First-principles data

| formula | symmetry | functional | m_e* [m0] |
|---|---|---|---|
| FrAu2CuSe2 | C2/m | r2SCAN+D3(BJ) | 0.35 |
| KLi3O2 | Pn-3m | DFT-PBEsol | 0.50 |